Compound	Symmetry	Theory	Remark	E$_{mix}$ (ref. ZrTi$_3$O$_8$ and ZrTi$_3$S$_8$, both Cm) [meV atom⁻¹]
monoclinic ZrTi$_3$S$_7$O	No. 8	PBEsol	doubtful: the cell and its end members may not have kept one structure	37.09